DFT results

Calculations on a freestanding (001)-oriented ZrO2 thin film 8 cation layers thick, cut from the ferroelectric orthorhombic Pca2_1 phase (polar axis c, bare, faces named by its polarization as cut) with r2SCAN+rVV10 (remark: not checked against measurements; the film left that phase as it relaxed, and what it became depends on the search) yield an interlayer separation Δz between cation planes 1 and 2 (plane 1 at the positive polar surface) of 2.667 Å, an interlayer separation Δz between cation planes 2 and 3 (plane 1 at the positive polar surface) of 2.661 Å, an interlayer separation Δz between cation planes 3 and 4 (plane 1 at the positive polar surface) of 2.652 Å, an interlayer separation Δz between cation planes 4 and 5 (plane 1 at the positive polar surface) of 2.652 Å, an interlayer separation Δz between cation planes 5 and 6 (plane 1 at the positive polar surface) of 2.657 Å and an interlayer separation Δz between cation planes 6 and 7 (plane 1 at the positive polar surface) of 2.645 Å.
Calculations on a free-standing (111) film of 5 cation layers cut from polar orthorhombic (Pca21) Hf0.5Zr0.5O2 (polar axis c, Hf and Zr in alternate planes, at -3% biaxial strain, with 1 × (OH⁻ added on the positive face and H⁺ added on the negative face) per 43 Å² cell) with r2SCAN+rVV10 (remark: not checked against measurements) yield an interlayer separation Δz between cation planes 1 and 2 (plane 1 at the positive polar surface) of 3.028 Å, an interlayer separation Δz between cation planes 2 and 3 (plane 1 at the positive polar surface) of 3.015 Å, an interlayer separation Δz between cation planes 3 and 4 (plane 1 at the positive polar surface) of 3.028 Å and an interlayer separation Δz between cation planes 4 and 5 (plane 1 at the positive polar surface) of 3.021 Å.
With r2SCAN+rVV10, we obtain for a free-standing (001)-oriented anatase TiO2 film (I41/amd, 6 cation layers thick) (2×2 cell, with 8 H2O taken up on each face per 57 Å² cell) (remark: not checked against measurements) a cation sublattice layer spacing L1–L2 (L1 at the surface, both faces averaged) of 2.369 Å, a cation sublattice layer spacing L2–L3 (L1 at the surface, both faces averaged) of 2.378 Å and a cation sublattice layer spacing L3–L4 (L1 at the surface, both faces averaged) of 2.387 Å.
With r2SCAN+rVV10, we obtain for a free-standing (011) film of 12 cation layers cut from polar orthorhombic (Pca21) HfO2 (polar axis c, with 3 H2O taken up on each face and 1 × (H⁺ taken off on the positive face and H⁺ added on the negative face) per 37 Å² cell) (remark: not checked against measurements) an interlayer separation Δz between cation planes 1 and 2 (plane 1 at the positive polar surface) of 1.669 Å, an interlayer separation Δz between cation planes 2 and 3 (plane 1 at the positive polar surface) of 1.826 Å, an interlayer separation Δz between cation planes 3 and 4 (plane 1 at the positive polar surface) of 1.759 Å, an interlayer separation Δz between cation planes 4 and 5 (plane 1 at the positive polar surface) of 1.782 Å, an interlayer separation Δz between cation planes 5 and 6 (plane 1 at the positive polar surface) of 1.771 Å and an interlayer separation Δz between cation planes 6 and 7 (plane 1 at the positive polar surface) of 1.779 Å.
Calculations on an unsupported GaN(100) film (NaCl structure, Fm-3m, 8 cation layers) (bare) with r2SCAN+rVV10 (remark: not checked against measurements) yield a cation sublattice layer spacing L1–L2 (L1 at the surface, both faces averaged) of 2.053 Å, a cation sublattice layer spacing L2–L3 (L1 at the surface, both faces averaged) of 2.117 Å, a cation sublattice layer spacing L3–L4 (L1 at the surface, both faces averaged) of 2.104 Å and a cation sublattice layer spacing L4–L5 (L1 at the surface, both faces averaged) of 2.107 Å.
Calculations on a (10-10) slab in vacuum with 2 cation layers cleaved from bulk wurtzite AlN (space group P6_3mc) (bare) with r2SCAN+rVV10 (remark: not checked against measurements; it may have no barrier to the lower form; only metastable) yield a cation sublattice layer spacing L1–L2 (L1 at the surface, both faces averaged) of 2.538 Å.
Calculations on a freestanding Ga2O3 membrane with (001) faces and 8 cation layers, taken from the β polymorph (C2/m) (indexed on a 12.2 × 3.0 × 5.8 Å cell, bare) with r2SCAN+rVV10 (remark: not checked against measurements) yield a cation sublattice layer spacing L1–L2 (L1 at the surface, both faces averaged) of 2.755 Å, a cation sublattice layer spacing L2–L3 (L1 at the surface, both faces averaged) of 2.989 Å, a cation sublattice layer spacing L3–L4 (L1 at the surface, both faces averaged) of 2.711 Å and a cation sublattice layer spacing L4–L5 (L1 at the surface, both faces averaged) of 2.931 Å.